Relaxed structures from a DFT study of a C vacancy near the interface of nitrided SiO2 on the polar faces of 4H-SiC

They can include metastable forms and reference structures, such as a clean host or a free molecule. Learned potentials proposed many of the starting structures, and made any amorphous part.

A periodic cell (C82H3N13O62Si122), relaxed in HSE06:
282
Lattice="11.0972 0 0 -0.4268 11.089 0 -0.4669 -0.38 26.8402" pbc="T T T"
C 3.32 7.271 0.435
Si 5.21 7.772 0.351
C 8.021 0.649 0.584
C 0.214 7.895 0.64
C 2.073 2.05 0.72
N 5.447 9.511 0.836
C 10.156 2.881 0.865
C 1.241 5.036 0.869
N 8.395 8.748 0.933
N 2.495 10.223 0.925
N 10.582 10.928 0.92
N 5.049 1.337 0.957
N 7.128 3.589 1.021
N 4.241 4.255 0.986
C 6.305 6.543 1.045
N 9.247 5.8 1.094
Si 2.064 8.504 1.231
Si 1.621 0.297 1.345
Si 9.762 1.084 1.343
Si 3.013 5.519 1.331
Si 10.071 9.237 1.297
Si 7.124 9.947 1.273
Si 4.195 10.692 1.342
Si 6.72 1.882 1.375
Si 3.813 2.569 1.372
Si 0.803 3.309 1.439
Si 5.885 4.83 1.425
Si 7.988 7.032 1.441
Si 8.797 4.107 1.475
Si -0.15 6.218 1.473
C 1.633 0.345 3.244
C 9.722 1.082 3.244
C 2.969 5.59 3.245
C 2.089 8.441 3.177
C 10.183 9.192 3.217
C 7.138 9.966 3.211
C 4.209 10.666 3.248
C 6.756 1.822 3.269
C 3.77 2.556 3.271
C 0.804 3.312 3.306
C 8.878 4.049 3.34
C 5.905 4.797 3.336
C -0.072 6.26 3.33
C 8.021 7.026 3.343
Si 6.322 0.109 3.898
Si 3.336 0.83 3.892
Si 0.351 1.571 3.889
Si 8.453 2.315 3.913
Si 5.475 3.06 3.923
Si 2.521 3.814 3.899
Si 10.595 4.532 3.934
Si 1.645 6.758 3.893
Si 9.738 7.505 3.933
Si 6.761 8.252 3.935
Si 3.756 8.976 3.918
Si 0.788 9.702 3.855
Si 8.884 10.433 3.862
Si 7.603 5.293 3.952
Si 4.65 6.015 3.953
C 6.318 0.107 5.797
C 3.337 0.842 5.787
C 0.348 1.575 5.781
C 8.456 2.316 5.803
C 5.477 3.06 5.809
C 2.499 3.816 5.788
C 10.595 4.54 5.813
C 7.602 5.292 5.83
C 4.625 6.037 5.817
C 1.636 6.764 5.79
C 9.738 7.508 5.816
C 6.735 8.253 5.813
C 3.753 8.974 5.797
C 0.779 9.701 5.762
C 8.879 10.442 5.766
Si 1.628 0.338 6.395
Si 9.736 1.077 6.399
Si 6.751 1.83 6.431
Si 3.772 2.574 6.412
Si 0.784 3.308 6.405
Si 8.88 4.052 6.417
Si 5.903 4.788 6.438
Si 2.913 5.537 6.422
Si -0.08 6.274 6.415
Si 8.03 7.013 6.439
Si 5.036 7.755 6.45
Si 2.043 8.479 6.43
Si 10.166 9.227 6.417
Si 7.172 9.977 6.426
Si 4.186 10.709 6.426
C 1.625 0.337 8.277
C 9.731 1.076 8.278
C 6.746 1.837 8.317
C 3.77 2.578 8.291
C 0.779 3.31 8.288
C 8.869 4.063 8.287
C 5.886 4.797 8.322
C 2.916 5.539 8.298
C -0.09 6.284 8.291
C 8.022 7.02 8.325
C 5.029 7.753 8.328
C 2.044 8.485 8.325
C 10.162 9.237 8.31
C 7.166 9.972 8.314
C 4.178 10.702 8.318
Si 8.027 0.607 8.943
Si 5.035 1.344 8.945
Si 2.073 2.052 8.887
Si 10.134 2.812 8.867
Si 7.172 3.568 8.943
Si 1.202 5.07 8.892
Si 9.31 5.779 8.938
Si 8.453 8.75 8.946
Si -0.502 10.96 8.938
Si 4.181 4.302 8.952
Si 6.312 6.521 8.955
Si 3.323 7.254 8.966
Si 0.329 7.996 8.957
Si 5.459 9.474 8.958
Si 2.467 10.211 8.959
C 2.079 2.045 10.747
C 10.12 2.814 10.714
C 1.198 5.087 10.75
C -0.073 -0.116 10.841
C 8.023 0.615 10.836
C 5.025 1.346 10.837
C 7.172 3.578 10.833
C 9.307 5.781 10.836
C 6.307 6.526 10.844
C 8.448 8.762 10.836
C 4.178 4.308 10.857
C 3.311 7.25 10.867
C 0.311 7.998 10.863
C 5.447 9.466 10.853
C 2.456 10.208 10.868
Si 0.766 3.313 11.144
Si 9.744 1.125 11.439
Si 6.732 1.855 11.444
Si 8.9 4.044 11.439
Si 8.024 7.029 11.436
Si 1.623 0.376 11.507
Si 3.736 2.581 11.464
Si 5.897 4.802 11.48
Si 2.874 5.52 11.493
Si -0.087 6.256 11.492
Si 5.017 7.733 11.498
Si 2.015 8.475 11.492
Si 10.15 9.263 11.479
Si 7.152 9.982 11.46
Si 4.171 10.707 11.469
C 0.763 3.312 12.867
C 9.756 1.157 13.335
C 6.711 1.871 13.31
C 8.026 7.044 13.296
C 7.135 9.996 13.344
C 3.715 2.597 13.37
C 8.932 4.036 13.354
C 5.931 4.817 13.389
C 2.848 5.487 13.425
C -0.101 6.236 13.441
C 4.993 7.708 13.416
C 1.992 8.468 13.375
C 10.137 9.3 13.385
C 4.163 10.696 13.358
C 1.62 0.402 13.493
Si 0.387 1.826 13.892
Si 8.435 2.345 13.922
Si 2.238 3.72 13.883
Si -0.345 4.367 13.896
Si 7.689 5.317 13.918
Si 3.706 8.966 13.937
Si 6.28 0.15 13.95
Si 3.363 0.876 14.01
Si 5.448 3.116 13.99
Si 4.575 5.947 14.047
Si 9.703 7.568 13.952
Si 6.726 8.248 13.968
Si 8.826 10.544 13.95
Si 1.59 6.717 14.089
Si 0.742 9.729 14.07
C 0.762 3.286 15.18
H 6.739 8.241 15.447
O 7.967 5.446 15.53
O 3.668 0.966 15.632
O 8.416 2.189 15.559
O 3.496 8.921 15.557
O 8.566 10.741 15.582
N 6.322 0.413 15.689
N 5.396 3.105 15.75
O 4.555 5.667 15.681
N 9.519 7.77 15.659
N 0.748 9.416 15.812
N 1.642 6.783 15.868
Si 7.94 0.761 16.195
Si 5.081 1.47 16.297
H 0.747 3.258 16.268
Si 2.139 8.426 16.298
Si 8.992 6.32 16.424
Si 5.024 4.499 16.727
O 10.36 5.442 16.686
Si -0.613 8.77 16.69
Si 0.607 6.251 17.178
O 6.117 5.212 17.693
O 8.22 6.784 17.733
O 0.037 7.682 17.715
O 7.909 0.904 17.77
O 3.939 3.937 17.831
O 2.582 8.436 17.828
O 9.761 9.677 17.815
O 4.935 1.536 17.912
Si 6.865 6.387 18.505
O 1.111 5.649 18.617
O 0.294 0.643 18.742
O 5.971 7.728 18.674
Si 4.006 2.594 18.75
O 2.525 1.978 18.892
Si 10.012 10.489 19.184
Si 7.624 0.427 19.28
O 6.027 10.385 19.331
Si 2.463 8.854 19.37
O 2.065 10.422 19.397
Si 1.716 0.752 19.514
Si 5.54 8.875 19.738
O 9.011 -0.212 19.753
O 7.395 5.839 19.915
Si 0.62 6.389 20.019
O 3.951 8.791 19.983
O 7.433 1.777 20.144
O 10.072 6.297 20.1
O 1.431 7.819 20.094
O 4.577 2.803 20.238
O -0.378 9.865 20.54
Si 8.751 5.589 20.759
O 8.903 3.965 20.887
O 1.365 0.959 21.092
O 6.243 8.5 21.137
Si 7.896 2.775 21.348
O 1.033 5.615 21.386
Si 5.097 2.696 21.765
Si 0.187 10.774 21.786
O 6.519 3.468 21.868
O 7.563 10.536 22.114
O 5.448 1.177 22.219
O 8.47 6.237 22.201
O 8.609 1.919 22.531
Si 6.615 9.291 22.479
O 10.498 0.137 22.725
O 1.274 10.069 22.748
O 3.971 3.248 22.77
Si 8.946 0.4 22.987
Si 0.973 5.788 22.987
O 5.3 9.864 23.215
O 7.406 8.306 23.447
Si 7.651 6.721 23.485
O 3.781 6.981 23.549
O 1.336 7.281 23.484
Si 5.29 0.286 23.557
O 1.95 4.676 23.599
O 6.24 5.954 23.597
O -0.458 5.639 23.703
O 3.734 0.321 23.89
Si 3.217 3.824 24.075
Si 2.041 10.459 24.119
Si 4.901 6.214 24.432
O 8.622 0.001 24.542
Si 2.565 7.556 24.475
O 6.147 0.825 24.836
O 8.471 6.489 24.842
O 2.58 9.12 24.822
O 4.292 4.76 24.857
O 1.523 0.216 25.11
O 2.607 2.677 25.05
Si 9.94 5.935 25.133
O -0.045 2.225 25.244
O 8.265 2.295 25.417
Si 7.613 0.797 25.547
O 5.078 7.334 25.589
Si 1.446 1.729 25.681
O 9.785 4.428 25.68
Si 9.706 2.851 25.904
O 2.41 6.728 25.891
O -0.391 7.05 26.088
H 0.773 4.665 26.617

A periodic cell (C82H3N13O62Si122, charge -1, net moment 1 μB), relaxed in HSE06:
282
Lattice="11.0972 0 0 -0.4268 11.089 0 -0.4669 -0.38 26.8402" pbc="T T T"
C 3.32 7.278 0.448
Si 5.206 7.774 0.374
C 8.02 0.638 0.591
C 0.213 7.893 0.648
C 2.078 2.05 0.722
N 5.434 9.515 0.832
C 10.167 2.872 0.87
C 1.256 5.039 0.879
N 8.391 8.738 0.934
N 2.488 10.228 0.921
N 10.58 10.923 0.92
N 5.052 1.344 0.951
N 7.143 3.58 1.017
N 4.251 4.261 0.986
N 9.261 5.786 1.085
C 6.306 6.544 1.066
Si 2.053 8.511 1.247
Si 10.063 9.232 1.308
Si 7.111 9.926 1.298
Si 1.618 0.298 1.354
Si 9.761 1.074 1.352
Si 6.723 1.877 1.383
Si 3.821 2.578 1.379
Si 0.814 3.312 1.448
Si 5.897 4.82 1.447
Si 3.032 5.533 1.353
Si 4.186 10.7 1.355
Si 8.808 4.097 1.481
Si -0.14 6.214 1.484
Si 8 7.02 1.462
C 1.62 0.357 3.247
C 9.712 1.062 3.249
C 2.024 8.476 3.178
C 10.159 9.194 3.224
C 7.09 9.897 3.222
C 4.173 10.711 3.249
C 6.759 1.796 3.273
C 3.769 2.575 3.273
C 0.823 3.322 3.312
C 8.9 4.027 3.343
C 5.935 4.755 3.34
C 3.039 5.646 3.252
C -0.046 6.256 3.336
C 8.07 6.994 3.348
Si 6.303 0.077 3.892
Si 3.325 0.853 3.889
Si 0.346 1.575 3.889
Si 8.452 2.299 3.911
Si 5.485 3.052 3.919
Si 2.553 3.858 3.895
Si 10.61 4.532 3.934
Si 7.625 5.271 3.944
Si 4.802 6.131 3.929
Si 1.672 6.777 3.886
Si 9.749 7.495 3.932
Si 6.661 8.087 3.916
Si 3.714 9.003 3.895
Si 0.759 9.712 3.853
Si 8.84 10.399 3.861
C 6.308 0.101 5.798
C 3.328 0.853 5.789
C 0.342 1.581 5.783
C 8.453 2.313 5.805
C 5.477 3.058 5.811
C 2.502 3.827 5.789
C 10.597 4.542 5.816
C 7.606 5.287 5.829
C 4.635 6.045 5.819
C 1.64 6.773 5.791
C 9.739 7.507 5.819
C 6.728 8.24 5.817
C 3.735 8.99 5.808
C 0.766 9.709 5.765
C 8.867 10.438 5.768
Si 1.622 0.342 6.391
Si 9.729 1.073 6.392
Si 6.745 1.824 6.424
Si 3.77 2.581 6.406
Si 0.787 3.313 6.398
Si 8.88 4.051 6.412
Si 5.899 4.795 6.427
Si 2.928 5.55 6.407
Si -0.076 6.279 6.409
Si 8.023 7.014 6.429
Si 5.027 7.762 6.444
Si 2.039 8.492 6.427
Si 10.158 9.227 6.413
Si 7.16 9.96 6.412
Si 4.172 10.71 6.422
C 1.62 0.34 8.279
C 9.727 1.076 8.277
C 6.743 1.837 8.318
C 3.767 2.583 8.292
C 0.778 3.313 8.289
C 8.868 4.062 8.288
C 5.885 4.798 8.321
C 2.916 5.544 8.296
C -0.092 6.285 8.292
C 8.02 7.019 8.326
C 5.022 7.759 8.334
C 2.035 8.489 8.331
C 10.156 9.238 8.313
C 7.16 9.971 8.313
C 4.172 10.709 8.323
Si 8.022 0.605 8.935
Si 5.031 1.347 8.941
Si 2.071 2.055 8.882
Si 10.132 2.812 8.86
Si 7.168 3.57 8.935
Si 4.179 4.307 8.945
Si 1.203 5.073 8.885
Si 9.307 5.78 8.931
Si 6.306 6.525 8.947
Si 8.446 8.75 8.94
Si -0.507 10.96 8.933
Si 3.318 7.259 8.961
Si 0.325 7.999 8.953
Si 5.453 9.477 8.954
Si 2.462 10.213 8.955
C 2.076 2.047 10.747
C 10.117 2.815 10.713
C 1.196 5.089 10.749
C -0.077 -0.115 10.842
C 8.02 0.616 10.835
C 5.022 1.349 10.839
C 7.17 3.579 10.832
C 9.304 5.782 10.835
C 6.303 6.528 10.844
C 8.444 8.763 10.836
C 4.175 4.311 10.858
C 3.306 7.253 10.87
C 0.307 7.999 10.865
C 5.442 9.469 10.856
C 2.452 10.21 10.871
Si 0.763 3.315 11.138
Si 9.74 1.126 11.434
Si 6.73 1.857 11.438
Si 8.897 4.046 11.432
Si 8.02 7.03 11.43
Si 1.619 0.378 11.502
Si 3.733 2.584 11.459
Si 5.894 4.805 11.473
Si 2.871 5.523 11.488
Si -0.091 6.258 11.486
Si 5.013 7.736 11.493
Si 2.011 8.477 11.489
Si 10.145 9.265 11.474
Si 7.148 9.984 11.455
Si 4.167 10.71 11.465
C 0.76 3.314 12.863
C 9.753 1.158 13.334
C 6.708 1.872 13.309
C 8.023 7.045 13.295
C 7.132 9.997 13.344
C 3.712 2.599 13.37
C 8.929 4.037 13.352
C 5.928 4.819 13.389
C 2.844 5.489 13.426
C -0.104 6.237 13.442
C 4.99 7.709 13.416
C 1.988 8.47 13.377
C 10.133 9.302 13.386
C 4.159 10.698 13.359
C 1.616 0.404 13.494
Si 6.277 0.151 13.946
Si 0.383 1.828 13.888
Si 8.432 2.347 13.918
Si 2.234 3.723 13.879
Si -0.348 4.368 13.889
Si 7.687 5.318 13.914
Si 9.7 7.57 13.948
Si 3.703 8.968 13.935
Si 8.823 10.545 13.947
Si 3.359 0.878 14.007
Si 5.445 3.118 13.986
Si 4.572 5.949 14.043
Si 6.723 8.25 13.965
Si 1.587 6.718 14.086
Si 0.738 9.732 14.066
C 0.757 3.289 15.177
H 6.738 8.242 15.445
O 7.967 5.445 15.529
O 3.664 0.968 15.632
O 8.412 2.191 15.558
O 3.494 8.922 15.558
O 8.563 10.743 15.582
N 6.318 0.414 15.688
N 5.394 3.106 15.749
O 4.553 5.669 15.681
N 9.518 7.77 15.658
N 0.745 9.421 15.813
N 1.638 6.786 15.871
Si 7.936 0.762 16.189
Si 5.078 1.471 16.293
H 0.74 3.261 16.265
Si 2.135 8.43 16.295
Si 8.99 6.321 16.421
Si 5.022 4.499 16.723
O 10.357 5.445 16.696
Si -0.616 8.772 16.687
Si 0.604 6.257 17.181
O 6.115 5.212 17.692
O 8.217 6.786 17.731
O 0.032 7.687 17.718
O 7.906 0.903 17.766
O 3.939 3.938 17.832
O 2.575 8.444 17.827
O 9.758 9.678 17.815
O 4.933 1.536 17.91
Si 6.864 6.386 18.503
O 1.11 5.655 18.622
O 0.298 0.642 18.735
Si 4.007 2.595 18.75
O 5.97 7.727 18.675
O 2.525 1.98 18.893
Si 10.013 10.492 19.182
Si 7.623 0.43 19.276
O 6.029 10.383 19.33
Si 2.461 8.857 19.37
O 2.069 10.427 19.405
Si 1.715 0.755 19.516
Si 5.541 8.874 19.739
O 9.013 -0.203 19.75
O 7.396 5.836 19.911
Si 0.617 6.393 20.025
O 3.951 8.79 19.98
O 7.43 1.78 20.139
O 10.068 6.298 20.104
O 1.428 7.824 20.094
O 4.577 2.801 20.238
O -0.378 9.87 20.538
Si 8.748 5.587 20.762
O 8.902 3.962 20.885
O 1.356 0.967 21.09
O 6.242 8.498 21.137
Si 7.893 2.773 21.348
O 1.031 5.623 21.391
Si 5.096 2.698 21.768
Si 0.185 10.779 21.789
O 6.518 3.473 21.862
O 7.569 10.526 22.109
O 5.457 1.182 22.219
O 8.46 6.231 22.202
O 8.602 1.912 22.527
Si 6.617 9.287 22.482
O 10.494 0.139 22.724
O 1.276 10.076 22.743
O 3.967 3.251 22.766
Si 8.941 0.395 22.994
Si 0.974 5.797 22.997
O 5.302 9.867 23.209
O 7.404 8.297 23.446
Si 7.647 6.711 23.495
O 1.348 7.289 23.484
Si 5.296 0.289 23.56
O 1.949 4.677 23.596
O 6.236 5.948 23.603
O 3.787 6.979 23.558
O -0.459 5.656 23.706
O 3.736 0.328 23.873
Si 3.214 3.822 24.079
Si 2.047 10.464 24.117
Si 4.901 6.21 24.449
O 8.612 -0.013 24.54
Si 2.574 7.56 24.485
O 6.152 0.824 24.835
O 8.467 6.475 24.845
O 2.597 9.128 24.809
O 4.29 4.754 24.858
O 2.604 2.671 25.041
O 1.528 0.216 25.104
Si 9.94 5.93 25.147
O -0.042 2.213 25.241
O 8.277 2.278 25.415
Si 7.614 0.786 25.564
O 5.08 7.324 25.605
Si 1.448 1.725 25.692
O 9.797 4.414 25.664
Si 9.714 2.839 25.913
O 2.41 6.741 25.897
O -0.398 7.051 26.091
H 0.798 4.67 26.627

A periodic cell (C82H3N13O62Si122, charge -2), relaxed in HSE06:
282
Lattice="11.0972 0 0 -0.4268 11.089 0 -0.4669 -0.38 26.8402" pbc="T T T"
Si 5.2 7.763 0.394
C 3.316 7.267 0.461
C 8.018 0.623 0.599
C 2.076 2.038 0.725
C 0.208 7.881 0.653
N 5.436 9.502 0.831
C 10.164 2.859 0.872
C 1.251 5.024 0.869
N 8.393 8.726 0.934
N 2.482 10.213 0.921
N 10.578 10.912 0.922
N 5.048 1.324 0.959
N 7.138 3.566 1.02
N 4.249 4.248 0.983
N 9.263 5.767 1.07
C 6.312 6.538 1.075
Si 2.038 8.498 1.264
Si 10.06 9.222 1.321
Si 7.108 9.905 1.316
Si 1.618 0.283 1.362
Si 9.76 1.061 1.361
Si 6.715 1.865 1.396
Si 3.824 2.566 1.387
Si 3.025 5.517 1.367
Si 4.183 10.674 1.376
Si 0.812 3.301 1.452
Si 8.801 4.084 1.485
Si 5.891 4.814 1.471
Si -0.14 6.198 1.487
Si 8.011 7.008 1.474
C 3.035 5.628 3.247
C 1.954 8.474 3.174
C 10.147 9.196 3.233
C 7.092 9.874 3.233
C 1.619 0.349 3.251
C 9.71 1.052 3.254
C 6.748 1.783 3.283
C 3.77 2.555 3.276
C 0.82 3.31 3.313
C 8.893 4.015 3.346
C 5.912 4.794 3.345
C -0.037 6.235 3.336
C 8.143 6.973 3.346
C 4.169 10.637 3.261
Si 6.291 0.044 3.894
Si 3.338 0.817 3.886
Si 0.347 1.569 3.888
Si 8.444 2.289 3.91
Si 5.479 3.077 3.911
Si 2.56 3.861 3.883
Si 10.606 4.521 3.93
Si 7.616 5.275 3.936
Si 4.818 6.346 3.881
Si 1.675 6.761 3.869
Si 9.782 7.485 3.931
Si 6.721 8.014 3.932
Si 3.699 8.841 3.87
Si 0.743 9.708 3.852
Si 8.828 10.389 3.865
C 6.309 0.098 5.804
C 3.331 0.855 5.79
C 0.346 1.583 5.786
C 8.454 2.314 5.806
C 5.479 3.068 5.808
C 2.508 3.834 5.785
C 10.6 4.542 5.816
C 7.613 5.295 5.827
C 4.643 6.084 5.796
C 1.643 6.776 5.785
C 9.752 7.507 5.823
C 6.756 8.25 5.845
C 3.733 8.995 5.821
C 0.767 9.712 5.768
C 8.873 10.443 5.775
Si 1.627 0.342 6.385
Si 9.733 1.077 6.389
Si 6.742 1.827 6.414
Si 3.774 2.585 6.394
Si 0.796 3.318 6.39
Si 8.88 4.055 6.403
Si 5.894 4.82 6.396
Si 2.945 5.567 6.382
Si -0.065 6.28 6.403
Si 8.035 7.021 6.432
Si 5.036 7.78 6.441
Si 2.048 8.496 6.42
Si 10.163 9.228 6.41
Si 7.17 9.964 6.417
Si 4.169 10.704 6.415
C 1.624 0.344 8.28
C 9.732 1.082 8.28
C 6.745 1.843 8.316
C 3.771 2.588 8.289
C 0.784 3.318 8.289
C 8.872 4.067 8.286
C 5.888 4.808 8.309
C 2.924 5.551 8.287
C -0.085 6.287 8.293
C 8.03 7.021 8.335
C 5.031 7.769 8.343
C 2.037 8.492 8.334
C 10.16 9.242 8.317
C 7.166 9.981 8.324
C 4.176 10.715 8.328
Si -0.076 -0.125 8.928
Si 8.026 0.613 8.933
Si 5.034 1.352 8.934
Si 2.077 2.059 8.875
Si 10.137 2.818 8.854
Si 7.168 3.578 8.922
Si 4.185 4.315 8.931
Si 1.213 5.079 8.876
Si 9.314 5.783 8.928
Si 6.311 6.531 8.94
Si 0.33 8.002 8.949
Si 8.451 8.755 8.938
Si 2.468 10.216 8.949
Si 3.326 7.265 8.953
Si 5.457 9.485 8.953
C 2.081 2.052 10.746
C 10.122 2.82 10.712
C 1.203 5.093 10.747
C -0.073 -0.11 10.843
C 8.024 0.623 10.839
C 5.026 1.355 10.839
C 7.173 3.586 10.829
C 9.31 5.786 10.837
C 6.309 6.533 10.845
C 8.448 8.768 10.84
C 4.18 4.317 10.854
C 3.31 7.258 10.87
C 0.31 8.003 10.867
C 5.447 9.476 10.861
C 2.456 10.214 10.872
Si 0.769 3.321 11.132
Si 9.744 1.132 11.429
Si 6.733 1.863 11.433
Si 8.9 4.05 11.425
Si 8.025 7.034 11.426
Si 1.624 0.382 11.495
Si 3.738 2.589 11.452
Si 5.897 4.81 11.466
Si 2.877 5.528 11.48
Si -0.085 6.261 11.48
Si 5.018 7.741 11.488
Si 2.015 8.481 11.485
Si 10.15 9.269 11.471
Si 7.153 9.99 11.452
Si 4.171 10.715 11.461
C 0.764 3.318 12.86
C 9.757 1.164 13.335
C 6.712 1.877 13.309
C 8.027 7.049 13.295
C 7.137 10.002 13.345
C 3.715 2.604 13.369
C 8.932 4.042 13.351
C 5.932 4.823 13.388
C 2.849 5.493 13.425
C -0.1 6.241 13.442
C 4.994 7.714 13.417
C 1.992 8.474 13.379
C 10.138 9.307 13.387
C 4.162 10.703 13.36
C 1.62 0.409 13.495
Si 6.28 0.156 13.942
Si 0.387 1.833 13.885
Si 8.435 2.352 13.915
Si 2.238 3.727 13.875
Si -0.345 4.372 13.884
Si 7.69 5.322 13.91
Si 9.704 7.573 13.944
Si 3.707 8.972 13.933
Si 8.828 10.55 13.945
Si 3.362 0.883 14.004
Si 5.448 3.122 13.981
Si 4.575 5.954 14.04
Si 6.727 8.254 13.961
Si 1.59 6.721 14.082
Si 0.742 9.737 14.063
C 0.761 3.294 15.175
H 6.744 8.246 15.443
O 7.969 5.449 15.529
O 3.665 0.972 15.632
O 8.414 2.196 15.558
O 3.499 8.924 15.56
O 8.567 10.748 15.583
N 6.32 0.417 15.687
N 5.396 3.109 15.748
O 4.554 5.672 15.682
N 9.524 7.773 15.658
N 0.75 9.424 15.815
N 1.639 6.788 15.873
Si 7.938 0.767 16.186
Si 5.08 1.474 16.289
H 0.745 3.268 16.263
Si 2.138 8.431 16.291
Si 8.991 6.326 16.418
Si 5.022 4.501 16.719
O 10.356 5.448 16.702
Si -0.611 8.775 16.685
Si 0.604 6.26 17.181
O 6.116 5.212 17.69
O 8.216 6.792 17.728
O 0.033 7.691 17.72
O 7.907 0.906 17.765
O 3.942 3.939 17.834
O 2.577 8.444 17.826
O 9.763 9.681 17.814
O 4.935 1.537 17.908
Si 6.865 6.386 18.499
O 1.107 5.657 18.625
O 0.296 0.648 18.738
Si 4.009 2.594 18.749
O 5.967 7.725 18.675
O 2.526 1.98 18.891
Si 10.013 10.495 19.181
Si 7.622 0.43 19.273
O 6.03 10.382 19.326
Si 2.459 8.858 19.368
O 2.066 10.428 19.399
Si 1.714 0.756 19.517
O 9.011 -0.203 19.747
Si 5.541 8.874 19.739
O 7.397 5.832 19.905
Si 0.614 6.394 20.029
O 3.95 8.794 19.978
O 7.427 1.779 20.137
O 10.064 6.296 20.106
O 1.427 7.826 20.093
O 4.576 2.794 20.238
O -0.378 9.874 20.538
Si 8.744 5.583 20.765
O 8.898 3.958 20.885
O 1.357 0.967 21.09
O 6.244 8.496 21.134
Si 7.888 2.769 21.351
O 1.027 5.628 21.395
Si 0.61 -0.309 21.793
Si 5.091 2.695 21.773
O 6.513 3.472 21.859
O 7.574 10.517 22.106
O 5.461 1.181 22.223
O 8.446 6.225 22.201
O 8.594 1.905 22.526
Si 6.617 9.282 22.483
O 10.49 0.144 22.721
O 1.274 10.073 22.74
O 3.958 3.246 22.762
Si 8.935 0.389 23.002
Si 0.967 5.798 23.006
O 5.299 9.864 23.199
O 7.398 8.287 23.445
Si 7.636 6.7 23.502
O 1.348 7.288 23.489
Si 5.296 0.284 23.564
O 1.94 4.669 23.591
O 6.224 5.94 23.603
O 3.781 6.965 23.562
O -0.468 5.661 23.704
O 3.733 0.325 23.86
Si 3.202 3.812 24.082
Si 2.047 10.459 24.118
O 8.603 -0.029 24.54
Si 4.892 6.2 24.461
Si 2.574 7.552 24.497
O 6.152 0.811 24.837
O 8.457 6.459 24.846
O 2.608 9.125 24.799
O 4.283 4.739 24.856
O 2.592 2.656 25.031
O 1.526 0.207 25.098
O -0.049 2.193 25.241
Si 9.931 5.917 25.156
O 8.276 2.258 25.412
Si 7.611 0.769 25.582
O 9.791 4.392 25.64
O 5.069 7.309 25.614
Si 1.441 1.712 25.703
Si 9.71 2.823 25.921
O 2.401 6.738 25.903
O -0.412 7.042 26.09
H 0.789 4.651 26.617
